DFT results

r2SCAN meta-GGA gives Al1 Co2 Fe2 (#166) a density of 7.34 g/cm³, an energy above competing phases of 40 meV/atom, a cohesive energy of 4.76 eV/atom and a states at Fermi level of 0.41 per eV per atom.

the study of adsorption in BEEF-vdW (on RPBE's structures) predicts that the (100) facet of In3 Ni5 Pb3 Rh1 (#25) has a spread of the adsorption energy of H over BEEF-vdW's ensemble of 0.10 eV.